Formula  Space group  Method  Remark  Electronic thermal conductivity LσT at 300 K (Wiedemann–Franz) [W m⁻¹ K⁻¹]  Pugh ratio (K/G)  Longitudinal sound velocity [km s⁻¹]  Sound velocity vT (shear mode) [km s⁻¹]  Mean sound velocity vm [km s⁻¹]  Debye temp. [K]  κ_min [W m⁻¹ K⁻¹]
Ti3MoC3  Cmcm  DFT-r2SCAN  metallic, and in good metals electrons carry most of the heat  18  1.55  8.87  5.22  5.79  769  2.1